At the PBEsol on HSE06 geometries level, N on O's site in rutile SnO2 (space group P42/mnm) (charge +1, spin 1, about Cs symmetry, nucleus: Sn with 5 O at 1.97 to 2.07 Å and 1 N at 2.14 Å, 2.14 Å from the atom with the most spin) (remark: this charge is never the stable one) shows a Voronoi atomic spin population ρ of -0.008 electrons.
According to r²SCAN on HSE06 geometries, P on O's site in monoclinic HfO2 (space group P21/c) (charge +2, spin 1/2, on the O site with 3 Hf at a mean 2.08 Å, about C1 symmetry, nucleus: Hf with 6 O at 2.04 to 2.20 Å and 1 P at 2.50 Å, 2.5 Å from the atom with the most spin) (remark: this charge is never the stable one) has a Voronoi atomic spin population ρ of 0.046 electrons.
According to PBEsol on HSE06 geometries, As in an interstitial position (As_i) in Si-I (charge 0, spin 1/2, about Cs symmetry, nucleus: Si with 1 As at 2.27 Å and 3 Si at 2.31 to 2.36 Å, 2.27 Å from the atom with the most spin) has a Voronoi atomic spin population ρ of 0.016 electrons.
According to r²SCAN on HSE06 geometries, a vacancy of Si next to interstitial H in 4H-SiC (space group P63mc) (4H polytype, charge 0, spin 3/2, on the hexagonal site of Si, about C3v symmetry, nucleus: C with 4 Si at 1.88 to 1.89 Å, 2.91 Å from the atom with the most spin, mean of 3 alike) (remark: a state with opposed spins is lower; not HSE06's ground state) has a Voronoi atomic spin population ρ of 0.045 electrons.